Simulation summary

crystal  space group  theory  remark  formation energy per atom [eV atom⁻¹]
C10H12P2  P-1  PET-OMat-S+D3(BJ) (machine-learned potential)  doubtful: it relaxed to a cell whose proportions differ from the given one's by over 8%  0.0
Mg2Pb5S5Se2  Cm  WC  doubtful: it includes the strain energy of another functional's geometry  -0.8
GeHfTi  P4/nmm  LAK  doubtful: it includes the strain energy of another functional's geometry  -0.6
B3Ti  R-3m  MS2  doubtful: it includes the strain energy of another functional's geometry  -0.5
AlSe4SrTl  P4/nbm  SG4  -  -1.0
FeNbSb  P6_3mc  TM  -  -0.2
Zr4NbN4  I4/m  PET-OMAD-S (machine-learned potential)  -  -1.7
Ca2CdO3  P-3m1  PBEsol+D3(BJ)  -  -2.7
CdMgMo2O8  P2  r2SCAN  -  -2.2
Ga2Mg2S5  P-3m1  PET-OMat-S+D3(BJ) (machine-learned potential)  -  -1.1
Cs2NaCrI6  P-3m1  r2SCAN  -  -1.4
AsAuCa  P-6m2  PET-OMAD-S (machine-learned potential)  -  -0.8
W4Te5S3  Cm  rVV10  -  -0.3
BaO4  C2/c  optB86b-vdW  doubtful: it includes the strain energy of another functional's geometry  -1.3
C4H6N2S3  P21/c  r²SCAN+D3(BJ)  doubtful: the cell isn't fully relaxed  0.0
Ge4H8N2S2  C2/c  HSE06  doubtful: it includes the strain energy of another functional's geometry  0.1